Computed values

r2SCAN+rVV10 gives ClCrInO4 (#85) a magnetic moment per atom of 0.00 μ_B/atom.

r2SCAN meta-GGA gives HS2Y (#11) a magnetic moment per atom of 0.00 μ_B/atom.

r2SCAN meta-GGA gives O5TaV (#62) a magnetic moment per atom of 0.00 μ_B/atom.

r2SCAN+U gives MoNaO6Sb (#173) a magnetic moment per atom of 0.00 μ_B/atom.